Computed values

## MgGeF$_{4}$ (space group C2)
r²SCAN+rVV10 results
largest frequency gap in the phonon band structure: 6 cm^-1

## CrBaTeO$_{6}$ (space group C2)
r2SCAN meta-GGA results
largest frequency gap in the phonon band structure: 17 cm^-1

## Mg2Zn3SeS4 (space group I-4m2)
r2SCAN meta-GGA results
largest frequency gap in the phonon band structure: 9 cm^-1

## SnMnO$_{4}$ (space group I-4m2)
r²SCAN+U results
largest frequency gap in the phonon band structure: 40 cm^-1

## TiRu7O16 (space group Immm)
r2SCAN meta-GGA results
largest frequency gap in the phonon band structure: 16 cm^-1

## MgBiIO$_{6}$ (space group P312)
r2SCAN meta-GGA results
largest frequency gap in the phonon band structure: 16 cm^-1

## MgZnS2 (space group Cm)
r2SCAN meta-GGA results
largest frequency gap in the phonon band structure: 17 cm^-1

## SnZnCuAgTe$_{4}$ (space group I-4)
r²SCAN+rVV10 results
largest frequency gap in the phonon band structure: 8 cm^-1